DFT results

BaBAsS4 (Pnma), (101) surface, ending in S over 2 S by r²SCAN+rVV10 → outer atoms move out from slab middle (S) 0.02 Å
Na2PtC2 (P-3m1), (11-20) surface, ending in Na2PtC2 over Na2PtC2 by r²SCAN → outer atoms move out from slab middle (Na) -0.15 Å, outer atoms move out from slab middle (Pt) -0.01 Å, outer atoms move out from slab middle (C) -0.02 Å
rhombohedral YNiAl$_4$Ge$_2$ (yttrium nickel aluminum germanide) (R$\bar{3}$m, no. 166), (10$\bar{1}$4) surface, outermost layer Al, subsurface Al and Ge by r²SCAN → outer atoms move out from slab middle (Al) -0.23 Å
rhombohedral Ba$_2$La$_2$CoTe$_2$O$_{12}$ (0001) surface (R$\bar{3}$, no. 148), outermost layer Ba, subsurface 3 O by r²SCAN+U → outer atoms move out from slab middle (Ba) -0.21 Å
orthorhombic LaYbSe$_3$ (lanthanum ytterbium selenide) (Cmcm, no. 63), (011) surface, outermost layer Se, subsurface Se, Se and La$_2$Yb$_2$ by r²SCAN+rVV10 → outer atoms move out from slab middle (Se) -0.24 Å
Ba2CaB6O12 (R-3c), (0001) surface, ending in Ba over B3O6 by r²SCAN → outer atoms move out from slab middle (Ba) -0.59 Å
monoclinic ScHf$_3$S$_6$ (scandium hafnium sulfide) (C2/m, no. 12), (131) surface, outermost layer ScHf$_3$S$_6$, subsurface ScHf$_3$S$_6$ by r²SCAN → outer atoms move out from slab middle (Sc) -0.14 Å
Y3ScO6 (Cmc21), (110) surface, ending in O over YO by r²SCAN → outer atoms move out from slab middle (O) -0.28 Å
tetragonal intermetallic Co$_2$ZnGa (112) surface (I4/mmm, no. 139), outermost layer Co$_2$ZnGa, subsurface Co$_2$ZnGa by r²SCAN → outer atoms move out from slab middle (Zn) 0.18 Å, outer atoms move out from slab middle (Ga) 0.17 Å, outer atoms move out from slab middle (Co) -0.07 Å
cubic intermetallic TaW (100) surface (Fd$\bar{3}$m, no. 227), outermost layer half a layer of TaW, subsurface TaW by r²SCAN → outer atoms move out from slab middle (Ta) -0.17 Å, outer atoms move out from slab middle (W) -0.30 Å
TlTbSe2 (R-3m), (0001) surface, ending in half a plane of Tl over Se by r²SCAN+rVV10 → outer atoms move out from slab middle (Tl) -0.38 Å
monoclinic silver plumbite (20$\bar{1}$) surface (C2/c, no. 15), outermost layer half a layer of PbO$_2$, subsurface 2 Ag, PbO$_2$ and 2 Ag by r²SCAN → outer atoms move out from slab middle (Pb) -0.14 Å
rhombohedral Ba$_2$CaPt$_7$B$_2$ (barium calcium platinum boride) (R$\bar{3}$m, no. 166), (0001) surface, outermost layer half a layer of Pt, subsurface Ba by r²SCAN → outer atoms move out from slab middle (Pt) -0.22 Å
tetragonal intermetallic PdPb$_2$ (101) surface (I4/mcm, no. 140), outermost layer Pb, subsurface Pd by r²SCAN → outer atoms move out from slab middle (Pb) -0.12 Å
CsCl-type MnZn (110) surface, outermost layer MnZn, subsurface MnZn by r²SCAN → outer atoms move out from slab middle (Mn) -0.03 Å, outer atoms move out from slab middle (Zn) 0.16 Å
tetragonal SrAg$_2$Si$_2$ (strontium silver silicide) (I4/mmm, no. 139), (101) surface, outermost layer half a layer of Sr, subsurface Ag by r²SCAN → outer atoms move out from slab middle (Sr) -0.21 Å